First-principles data

Crystal	Space group	Functional	Volume-normalized absorption cross section of a small nanosphere in water (400–700 nm) [μm²/μm³]	Volume-normalized absorption cross section of a small nanosphere in water (700–1350 nm) [μm²/μm³]
Y₃AsTe₂	P3̄m1	r²SCAN+rVV10	10	25
GdMgPt	P6̄2m	r2SCAN	23	6.0